Simulation summary

Q: What does transition-state theory with Eckart tunneling on PW6B95-D3(BJ)//ωB97X-D3(BJ) give for the protolytic elimination of HCl from ScCl₃ + N₂H₄ to form Sc(NH₂NH)Cl₂ in the gas phase (remark: the same calculation in ωB97M-V missed its lab check on rates; overstated, as the saddle lies below the reactants; the pair may be trapped as a complex)?
A: The log10 k at 100 °C (high-pressure limit, k in cm³ molecule⁻¹ s⁻¹) is -13.1, the log10 k at 200 °C (high-pressure limit, k in cm³ molecule⁻¹ s⁻¹) is -12.8, the log10 k at 300 °C (high-pressure limit, k in cm³ molecule⁻¹ s⁻¹) is -12.8 and the log10 k at 400 °C (high-pressure limit, k in cm³ molecule⁻¹ s⁻¹) is -12.8.

Task: estimate the ωB97M-V//ωB97X-D3(BJ) result for the gas-phase protolysis NbF5 + HCl → NbClF4 + HF.
Answer: transmission coefficient κ (Eckart tunneling, highest TS, 100 °C) 1, transmission coefficient κ (Eckart tunneling, highest TS, 200 °C) 1, transmission coefficient κ (Eckart tunneling, highest TS, 300 °C) 1 and transmission coefficient κ (Eckart tunneling, highest TS, 400 °C) 1

Q: What does PBEsol (partly with r²SCAN force constants) + T-matrix and Boltzmann transport give for W on Al's site in zinc-blende AlAs (space group F-43m) (charge +1, 2 unpaired electrons, no free-carrier scattering, 1e20 defects/cm³) (remark: the same calculation in r2SCAN missed its lab check on dopants that give free carriers; the defect's scattering is probably a little low; leaves out scattering by the defect's spin or reorientation)?
A: The LTC at 300 K with the defect modelled solely by changes in interatomic force constants is 48.0 W/m·K.

Q: What does ωB97M-V//ωB97X-D3(BJ) give for gaseous TiF4(NH3) (name: amminetetrafluorotitanium)?
A: The cation ΔE_relax (neutral geometry → loosely bound fragments) is -2.27 eV and the anion relaxation energy (E_relaxed − E_neutral geometry) is -0.92 eV.

Q: What does transition-state theory on rev-vdW-DF2//r²SCAN+rVV10 give for the reaction O-H* + MoCl5 → O-MoCl4* + HCl at a full inhibitor layer of HCOOH (bound by HCOOH + OH* → CHO2* + H2O; 4.1 per nm²), less one molecule per cell, on OH-terminated amorphous SiO₂ (4.1 OH nm⁻²) (A = 1.45 nm², P = 10 Pa) (remark: not checked against measurements; one patch of a glass that a learned potential made; the slab has a lower form; with estimated vibrations)?
A: The log10 of the site-normalised net rate (s⁻¹) at 250 °C, parallel reactions not considered is -9.6, the log10 of the site-normalised net rate (s⁻¹) at 400 °C, parallel reactions not considered is -7.7 and the log10 of the site-normalised net rate (s⁻¹) at 550 °C, parallel reactions not considered is -6.4.

Task: estimate the r²SCAN+rVV10 result for SiMe3Cl adsorbed on Si(100)-(2×1), with one F on each dimer atom (non-dissociative adsorption, θ = 0.85 nm⁻²).
Answer: Bader net charge on the adsorbed molecule or its fragments 0.07 e and VL shift upon adsorption -0.92 eV

Q: What does CCSD(T)//ωB97X-D3(BJ) give for the reaction AlClBr₂(g) → AlClBr(g) + Br(g) (remark: not checked against measurements)?
A: The energy required to break the bond at T = 0 K is 4.22 eV.

Task: estimate the CCSD(T)//ωB97X-D3(BJ) result for the gas-phase DEA reaction e⁻ + IrCl → Ir + Cl⁻ (remark: not checked against measurements).
Answer: reaction threshold energy from thermochemistry at 0 K -0.07 eV

Q: What does ωB97X-D3(BJ) give for the homogeneous gas reaction In(CH₃)₃ + SiF₂ → In(SiF₂CH₃)(CH₃)₂ (bond insertion)?
A: The q(In) (Hirshfeld, product) is 0.51 e and the q(Si) (Hirshfeld, product) is 0.34 e.

Task: estimate the HSE06 on r²SCAN+rVV10 geometries result for a slab model of the orthorhombic Pca21 ZrO₂ (001) surface (free-standing, 6 cation layers) (2 adsorbed H₂O per face in a 27 Å² cell, negative face given 1 H⁺ taken from the positive face, polar direction c) (remark: not checked against measurements; rough, as the bare film leaves this phase).
Answer: energy change per cell on H₂O uptake, relative to the bare film (negative if favourable) -5.201 eV

Q: What does r²SCAN + SOC + Boltzmann transport give for Re3N (space group P-6m2) (remark: the same calculation in r2SCAN missed its lab check)?
A: The phonon-limited electrical resistivity along a at 673 K is 44.2 μΩ·cm, the electron-phonon resistivity at 673 K along [001] is 30.3 μΩ·cm and the ρ_ph,avg at 673 K (average over directions) is 38.3 μΩ·cm.

Task: estimate the ωB97M-V//r²SCAN+rVV10 result for the reaction Zr(TMEDA)* + 4 F* → ZrF4(TMEDA)(g) (TMEDA = tetramethylethylenediamine) at the added Zr atom (originally bonded to 6 F) on β-ZrF₄(100) carrying one extra ZrF₄ formula unit (1.54 nm² surface cell) (remark: not checked against measurements).
Answer: energy cost of releasing the etch product from the surface into the gas phase 2.87 eV

Q: What does r2SCAN meta-GGA give for N on O's site in amorphous In-Ga-Zn oxide (In:Ga:Zn = 1:4:1) (at an O site originally bonded to Ga at 1.85 Å, Ga at 1.90 Å, Ga at 2.13 Å, Zn at 2.20 Å) (remark: a learned potential made the glass; not checked against measurements, and a related check on crystals missed; a single hole may be bound too weakly; one site in one model; includes a lasting rearrangement of the glass)?
A: The correlation energy U including structural relaxation is -0.21 eV.

Task: estimate the one-shot HSE06 on r²SCAN+rVV10 orbitals and geometries result for a slab model of the orthorhombic Pca21 Hf₀.₅Zr₀.₅O₂ (111) surface (free-standing, 5 cation layers) (polar axis c, Hf and Zr in alternate planes, at -1.5% biaxial strain, with 1 × (OH⁻ added on the positive face and H⁺ added on the negative face) per 44 Å² cell) (remark: not checked against measurements; sensitive to the arrangement of H; the k-mesh can miss a band edge).
Answer: ionization potential (IP) on the positive-polarization side 7.37 eV, ionization energy of the negative polar surface 6.97 eV, electron affinity E_vac − E_C on the side with positive bound polarization charge 1.88 eV, electron affinity χ of the negatively poled surface 1.47 eV and calculated E_gap (counting any surface states) 5.50 eV

Task: estimate the HSE06 on r²SCAN geometries result for an O atom (bonded to 2 In, 1 Ga and 1 Zn; to 2 In and 1 Ga without the defect; 4.00 Å from the defect) at interstitial H (charge +1; as a hydroxyl; nearest metals Zn at 2.6 Å, Zn at 2.6 Å, Zn at 2.7 Å, In at 2.9 Å and Ga at 3.1 Å) in amorphous InGaZnO₄ quenched at 270 K/ps (remark: such values missed their lab check; a learned potential made the glass).
Answer: ¹⁷O C_Q 3.15 MHz

Q: What does r²SCAN+rVV10 give for Hf(NO3)4 adsorbed on OH-terminated amorphous TiO₂ (4.1 OH nm⁻²) (1.46 nm² supercell) (remark: one patch of a glass that a learned potential made)?
A: The change in surface dipole moment per simulation cell upon adsorption (positive when its positive end faces outward) is -0.54 e Å, the zero-point vibrational energy correction to E_ads is 0.08 eV and the entropy change on adsorption (harmonic approximation, 250 °C, 1 bar) is -234 J/(mol K).

Q: What does PBEsol + defect scattering theory give for the point defect Co(Si) in orthorhombic TiSi₂ (space group Cmcm) (Wyckoff 4c site of Si, shortest interatomic distance 2.38 Å (to Si)) (remark: not checked against measurements; the functionals differ widely)?
A: The Δρ_0,avg/c in the dilute limit is 57.3 μΩ cm per at.%.

Task: estimate the harmonic transition-state theory on RPBE//rev-vdW-DF2 result for the reaction SiClOC(CH3)(CHC(CH3)(O))* → SiOC(CH3)(CHC(CH3)(O))* + Cl* on Si-terminated IrSi(011) (axes b < a < c).
Answer: 200 °C forward rate constant, log10(k/s⁻¹) 9.1, 300 °C forward rate constant, log10(k/s⁻¹) 9.7, 400 °C forward rate constant, log10(k/s⁻¹) 10.2 and log10 of the reverse rate constant in s⁻¹ at 300 °C, per site at unit coverages 11.3

Q: What does PBE0-D3(BJ)//ωB97X-D3(BJ) give for gaseous CoI(CO)3 (name: tricarbonyliodocobalt) (remark: not checked against measurements; a ground state's spin is unsure)?
A: The VIE is 8.45 eV, the adiabatic ionization energy is 8.30 eV and the adiabatic electron affinity (EA_a) is 2.15 eV.

Q: What does rev-vdW-DF2 give for the decomposition of adsorbed Rh(cyclo[C(CHCH₃)CHCHCHCH])(1,3-cyclohexadiene) to adsorbed Rh(1,3-cyclohexadiene) and adsorbed cyclo[C(CHCH₃)CHCHCHCH] on the (111) surface of rhodium (chd: 1,3-cyclohexadiene) (remark: the barrier may be far too high, as the path may not begin at the reactant's lowest pose; the saddle is mainly another motion than the bond's breaking)?
A: The stretched Rh-C bond length in the TS geometry (bond breaking) is 2.20 Å, the magnitude of the imaginary frequency at the transition state in the rigid-slab approximation is 94 1/cm, the q_Bader(ads) at the TS is -0.26 e and the zero-point energy correction to the forward activation energy is -0.09 eV.

Q: What does HSE06 hybrid DFT give for the point defect Crᵢ in alpha-Al₂O₃ (space group R-3c) (remark: a lower state may be missing; the guest may have taken a host atom's site; less sure for a partly filled d or f shell; the carriers may be the host's own; a charge may not be stable; the host's gap may be too narrow; this method missed its lab check)?
A: The transition level (3+/4+) above E_v is 0.39 eV and the transition level (3+/4+) below E_c is 7.72 eV.

Q: What does harmonic transition-state theory on RPBE//rev-vdW-DF2 give for SiHF* → SiF* + H* on the Si-terminated TaSi₂(10-12) surface (remark: the surface itself rearranges)?
A: The 200 °C forward rate constant, log10(k/s⁻¹) is 12.8, the 300 °C forward rate constant, log10(k/s⁻¹) is 12.9 and the 400 °C forward rate constant, log10(k/s⁻¹) is 12.9.

Task: estimate the scalar-relativistic r²SCAN result for an isolated neutral K–Zn atom pair (energetically most favorable electronic state identified).
Answer: energy of the highest occupied orbital at an internuclear distance of 3 Å -2.50 eV and energy of the highest occupied orbital at an internuclear distance of 3.25 Å -2.54 eV

Q: What does DD-RSH-CAM give for the point defect Bi(S) in tungstenite (WS₂) (space group P6₃/mmc)?
A: The closest bismuth–tungsten distance, charge state 0 is 2.83 Å, the distance of the Bi atom from the lattice site, charge 0 is 0.52 Å, the closest bismuth–tungsten distance, charge state -1 is 2.79 Å and the distance of the Bi atom from the lattice site, charge -1 is 0.44 Å.